Computed values

formula, symmetry, functional, remark, magnetic moment [μB per atom]
AgBi₈Pd₇Y₈, #216, r²SCAN, -, 0.00
Bi7AlV24O72, C2, r²SCAN, -, 0.00
Rh₂ScSn₂, #59, r²SCAN, -, 0.00
Ba₃Ga₂N₄, #52, r2SCAN+rVV10, -, 0.00
Ag₂GeNiO₄, #10, r2SCAN+U, -, 0.00
BiCo₅Y₁₂, #71, r²SCAN, the magnetic order is undecided, 0.00
Ge₃La₅N, #140, r2SCAN+rVV10, -, 0.00
Be₂Ho₂O₇Si, #113, r²SCAN, 4f moments left out, 0.00